DFT results

| crystal | symmetry | case | functional | result |
|---|---|---|---|---|
| BaCdO2 (barium cadmium oxide) | No. 62 | (0 1 1) surface plane | r2SCAN | surface energy per unit area 0.86 J/m2 |
| Tm2TeO6 | P42/mnm | - | r2SCAN | density ρ 7.92 g cm⁻³; decomposition energy ΔE_d (compound minus competing phases) 55 meV/atom |
| Er3RhZn2 intermetallic | No. 164 | - | r2SCAN | B_0 87 GPa |
| melilite-type Ba2CuGe2O7 | - | - | r2SCAN+U | computed band gap 2.37 eV |
| Sc3SnN (scandium tin nitride) | No. 221 | - | r2SCAN | density ρ 5.06 g cm⁻³; decomposition energy ΔE_d (compound minus competing phases) -10 meV/atom; cohesive energy E_c 5.32 eV/atom; electronic density of states at the Fermi level N(E_F) 0.57 per eV per atom |
| NaPrTe2 (sodium praseodymium telluride) | No. 227 | - | r2SCAN+rVV10 | ΔH_f -1.58 eV/atom |
| HfZrCu2Ga2 intermetallic | No. 187 | - | r2SCAN | computed band gap 0.00 eV |
| orthorhombic BaGe2 | - | - | r2SCAN | ΔH_f -0.63 eV/atom |
| Nb4O5 | P42/nmc | - | PBEsol | shear modulus 119 GPa; modulus of elasticity 308 GPa |
| Mg1 O3 S1 | No. 148 | - | r2SCAN | total magnetic moment per atom 0.00 μ_B/atom |
| As1 Pd1 Sb1 | No. 198 | - | r2SCAN, intrinsic part, bands filled at 300 K | r2SCAN SHC 54 ħ/e S/cm; unconventional spin Hall conductivity (r²SCAN, spin polarisation along the spin flow) 118 ħ/e S/cm |
| HfCu4Cd intermetallic | No. 216 | (2 1 0) surface plane | r2SCAN | surface energy per unit area 1.98 J/m2 |